Simulation summary

compound; space group; functional; volume per atom [Å3/atom]
NiCuSn2; P-3m1; HSE; 17.8
MgCd3Se4; C2/m; GGA-PBEsol; 21.8